Computed values

We ran r²SCAN on LaHgGa (P-6m2) and found that its volume is 25 Å³ per atom.
We ran r²SCAN+rVV10 on La4SiTe3 (I4/mmm) and found that its elongation of the equilibrium shape is 1.08, its flatness of the equilibrium shape is 1, its mean surface energy of the equilibrium shape is 0.66 J/m², its formation energy of a 5 nm particle is -1.429 eV per atom and its sphericity of the equilibrium shape is 0.83.
When zinc-blende CaSe is calculated with r²SCAN+rVV10, the bulk modulus is 36 GPa. In experiments on CaSe (Fm-3m), the bulk modulus is 51 GPa.
We ran r²SCAN on a (2 1 1)-oriented surface of Ta4CoNi (I422) and found that its adsorption energy of H by r2SCAN is -1.12 eV, its adsorption energy of O by r2SCAN is -2.93 eV and its adsorption energy of H less that of O by r2SCAN is 1.81 eV.
We ran r²SCAN on a (10-10)-oriented surface of Sc2Co12P7 (P-6) and found that its adsorption energy of whole NH3 in r2SCAN is -1.13 eV.
We ran HSE on Sr2Y2O5 (C2/m) and found that its computed least direct gap is 4.87 eV.
We ran r²SCAN+D4 on ZrSe5 (Cmcm) and found that its formation energy is -0.8 eV per atom.
We ran RPBE on a (10-11)-oriented surface of HoMn6Sn4Ge2 (P6/mmm) and found that its surface energy is 1.0 J/m².